| Crystal | Case | Theory | Remark | Result |
|---|---|---|---|---|
| shorted capacitor of polar (Pca21) Hf0.5Zr0.5O2 (001) on W(110) and under Mo(110) | 8 cation planes thick, ordered alloy, bcc W and bcc Mo strained to fit the film, abrupt single-domain model, polarization counted from cubic fluorite, polarized toward the top interface, planes counted from the interface that the polarization points away from | r²SCAN+rVV10 | not checked against measurements | average atoms-in-molecules (AIM) charge per cation in cation layer 1 2.44 e; average atoms-in-molecules (AIM) charge per cation in cation layer 2 2.67 e; average atoms-in-molecules (AIM) charge per cation in cation layer 3 2.67 e; average atoms-in-molecules (AIM) charge per cation in cation layer 4 2.67 e; average atoms-in-molecules (AIM) charge per cation in cation layer 5 2.67 e; average atoms-in-molecules (AIM) charge per cation in cation layer 6 2.67 e |
| tetragonal (P42/nmc) Hf0.5Zr0.5O2 with La on 12.5% of the cation sites, Si on 6.25% of the cation sites and compensating vacancies on 3.12% of the O sites | stress-free, one quasi-random Hf13Zr13La4Si2O62 cell | r²SCAN+rVV10 | the tetragonal cell is distorted, and is tetragonal only on average | mean atomic charge of La from Bader analysis 2.15 e; mean atomic charge of Hf from Bader analysis 2.73 e; mean atomic charge of Zr from Bader analysis 2.68 e; mean atomic charge of Si from Bader analysis 3.31 e; mean atomic charge of O from Bader analysis -1.38 e |